{"formula": "Cu₂InAlTe₄", "sg": "I4̄", "xc": "r²SCAN + SOC", "remark": "The undoped crystal's own electrons and holes change the coefficient by 10 μV/K or more up to 10¹⁸ per cm³ at 900 K, and the second set's often at heavier doping and lower temperature too. Those values hang on the gap, and on giving electrons and holes the same relaxation time. r2SCAN usually makes a gap too narrow. HSE06 gives these bands a gap of 1.34 eV", "undoped carriers of each sign (600 K) [per cm³]": 9.5e+15, "undoped carriers of each sign (900 K) [per cm³]": 3.5e+17}
{"formula": "Y₂GeNbN₅", "sg": "Cmc2₁", "case": "p-type carriers", "xc": "r²SCAN + SOC", "remark": "The undoped crystal's own electrons and holes change the coefficient by 10 μV/K or more up to 10¹⁸ per cm³ at 600 K and up to 10¹⁹ at 900 K, and the second set's often at heavier doping and lower temperature too. Those values, of which some even have their sign reversed, hang on the gap, and on giving electrons and holes the same relaxation time. r2SCAN usually makes a gap too narrow. HSE06 gives these bands a gap of 1.09 eV", "Seebeck coefficient at 300 K (doping 1e+18 per cm³) [μV/K]": 483, "Seebeck coefficient at 300 K (doping 1e+19 per cm³) [μV/K]": 288, "Seebeck coefficient at 300 K (doping 1e+20 per cm³) [μV/K]": 122, "Seebeck coefficient at 300 K (doping 1e+21 per cm³) [μV/K]": 52}
{"formula": "Co21Sn2B6", "sg": "Fm-3m", "case": "at 600 K", "xc": "r2SCAN", "frequency below which heat is carried (50%) [cm-1]": 69, "frequency below which heat is carried (90%) [cm-1]": 166}
{"formula": "Sr₂CaAs₂", "sg": "Ibam", "xc": "r²SCAN+rVV10", "rms displacement at 298 K (As, a) [Å]": 0.109, "rms displacement at 298 K (As, b) [Å]": 0.102, "rms displacement at 298 K (As, c) [Å]": 0.119}
{"formula": "LaBiS₃", "sg": "P2₁/m", "case": "p-type carriers", "xc": "r²SCAN + SOC", "remark": "The undoped crystal's own electrons and holes change the coefficient by 10 μV/K or more up to 10¹⁸ per cm³ at 900 K, and the second set's often at heavier doping and lower temperature too. Those values hang on the gap, and on giving electrons and holes the same relaxation time. r2SCAN usually makes a gap too narrow. HSE06 gives these bands a gap of 1.32 eV", "Seebeck coefficient at 300 K (doping 1e+18 per cm³) [μV/K]": 604, "Seebeck coefficient at 300 K (doping 1e+19 per cm³) [μV/K]": 406, "Seebeck coefficient at 300 K (doping 1e+20 per cm³) [μV/K]": 209, "Seebeck coefficient at 300 K (doping 1e+21 per cm³) [μV/K]": 42}
{"formula": "sudburyite (PdSb)", "sg": "P63/mmc", "xc": "PBEsol + SOC", "resistivity at 300 K (a) [μΩ cm]": 15, "resistivity at 300 K (c) [μΩ cm]": 17}
{"formula": "CdZn3Se4", "sg": "P-4m2", "case": "at 300 K", "xc": "r²SCAN+rVV10", "lattice thermal conductivity [W/(m K)]": 7.3, "isotopically pure lattice thermal conductivity [W/(m K)]": 7.5, "lattice thermal conductivity in 100 nm grains [W/(m K)]": 3.8, "lattice thermal diffusivity [mm²/s]": 4.4, "isochoric heat capacity [MJ/(m³ K)]": 1.66, "heat capacity weighted anharmonic linewidth percent of frequency": 1.5}
{"formula": "ThZr₂F₁₂", "sg": "C2/m", "case": "electrons in the conduction band", "xc": "HSE06 + SOC", "Seebeck coefficient at 300 K (doping 1e+18 per cm³) [μV/K]": -632, "Seebeck coefficient at 300 K (doping 1e+19 per cm³) [μV/K]": -434, "Seebeck coefficient at 300 K (doping 1e+20 per cm³) [μV/K]": -240, "Seebeck coefficient at 300 K (doping 1e+21 per cm³) [μV/K]": -67}
{"formula": "Ba2Ca(BO3)2", "sg": "R-3m", "case": "at 300 K", "xc": "r2SCAN", "lattice thermal conductivity (a) [W/(m K)]": 1.3, "lattice thermal conductivity (b) [W/(m K)]": 1.3, "lattice thermal conductivity (c) [W/(m K)]": 0.97}
{"formula": "silver tellurite", "sg": "P2₁/c", "xc": "r2SCAN", "mean phonon frequency (Ag) [cm-1]": 74, "mean phonon frequency (Te) [cm-1]": 170, "mean phonon frequency (O) [cm-1]": 361}
{"formula": "AlPSe2S2", "sg": "P222", "case": "holes", "xc": "HSE06 + SOC", "highest power factor over relaxation time (300 K) [×10¹⁰ W/(m K² s)]": 5.2, "highest power factor over relaxation time (600 K) [×10¹⁰ W/(m K² s)]": 11, "highest power factor over relaxation time (900 K) [×10¹⁰ W/(m K² s)]": 14}
{"formula": "AuSb₂H₄F₁₆", "sg": "P1̄", "xc": "r²SCAN+rVV10", "mean phonon frequency (Au) [cm-1]": 96, "mean phonon frequency (Sb) [cm-1]": 240, "mean phonon frequency (H) [cm-1]": 1481, "mean phonon frequency (F) [cm-1]": 310}
{"formula": "Na₃Mg(CO₃)(PO₄)", "sg": "P2₁/m", "case": "p-type carriers", "xc": "r²SCAN + SOC", "remark": "The holes are so heavy that they may hop rather than move in bands, which the calculation assumes", "Seebeck coefficient at 300 K (doping 1e+18 per cm³) [μV/K]": 772, "Seebeck coefficient at 300 K (doping 1e+19 per cm³) [μV/K]": 574, "Seebeck coefficient at 300 K (doping 1e+20 per cm³) [μV/K]": 376, "Seebeck coefficient at 300 K (doping 1e+21 per cm³) [μV/K]": 182}
{"formula": "Lu₃BiO₃", "sg": "C2/m", "xc": "HSE06 + SOC", "undoped Seebeck coefficient (best conducting, 300 K) [μV/K]": 834, "undoped Seebeck coefficient (best conducting, 600 K) [μV/K]": 460, "undoped Seebeck coefficient (best conducting, 900 K) [μV/K]": 338, "undoped Seebeck coefficient (second, 300 K) [μV/K]": -99, "undoped Seebeck coefficient (second, 600 K) [μV/K]": -74, "undoped Seebeck coefficient (second, 900 K) [μV/K]": -65}
{"formula": "GdCuO₂", "sg": "R3̄m", "xc": "r²SCAN and HSE06", "static permittivity": 10.9}
{"formula": "Li2AgPb", "sg": "F-43m", "xc": "r2SCAN", "superconducting temperature at other mu star (0.10) [K]": 0.74, "superconducting temperature at other mu star (0.16) [K]": 0.19}
{"formula": "CdAl₄P₄Se", "sg": "R3m", "xc": "r2SCAN", "powder d [pm/V]": 16.4, "largest d with pump and harmonic polarised alike [pm/V]": 25.4, "Miller ratio [pm/V]": 0.069}
{"formula": "Zr2(PO4)2(SO4)", "sg": "Cc", "xc": "r2SCAN", "elastic constant (C46) [GPa]": -12.6}
{"formula": "lithium chromate(V)", "sg": "P2₁2₁2₁", "xc": "r²SCAN+U", "mean phonon frequency (Li) [cm-1]": 405, "mean phonon frequency (Cr) [cm-1]": 385, "mean phonon frequency (O) [cm-1]": 426}
{"formula": "Ba₄GaTaO₈", "sg": "Cmmm", "case": "at 600 K", "xc": "r2SCAN", "frequency below which heat is carried in 100 nm grains (50%) [cm-1]": 63, "frequency below which heat is carried in 100 nm grains (90%) [cm-1]": 331}
{"formula": "ZnC4N2H4I2", "sg": "P21/m", "xc": "r²SCAN+rVV10 and r²SCAN", "strongest infrared line [cm-1]": 1447, "strongest infrared line's intensity [km/mol]": 241, "total infrared intensity [km/mol]": 1140, "highest polar longitudinal frequency [cm-1]": 3184}
{"formula": "FeGeSe", "sg": "P21/c", "xc": "r²SCAN + SOC", "remark": "The undoped crystal's own electrons and holes change the coefficient by 10 μV/K or more up to 10²⁰ per cm³ at 600 K and up to 10²⁰ at 900 K, and the second set's often at heavier doping and lower temperature too. Those values, of which some even have their sign reversed, hang on the gap, and on giving electrons and holes the same relaxation time. r2SCAN usually makes a gap too narrow", "undoped conductivity over relaxation time (300 K) [×10¹⁸ per Ω m s]": 0.00040, "undoped conductivity over relaxation time (600 K) [×10¹⁸ per Ω m s]": 0.13, "undoped conductivity over relaxation time (900 K) [×10¹⁸ per Ω m s]": 1.0}
{"formula": "LaNiP", "sg": "P63/mmc", "xc": "r2SCAN", "mean phonon frequency (La) [cm-1]": 106, "mean phonon frequency (Ni) [cm-1]": 152, "mean phonon frequency (P) [cm-1]": 256}
{"formula": "Ba(ClO₄)₂·3H₂O", "sg": "P6₃/m", "xc": "r2SCAN", "highest phonon frequency [cm-1]": 3774, "mean phonon frequency [cm-1]": 813, "Debye temperature of the mean phonon frequency [K]": 1559, "widest phonon gap [cm-1]": 2037, "zero point energy [meV/atom]": 151.1, "isochoric specific heat at 298 K [J/(g K)]": 0.769}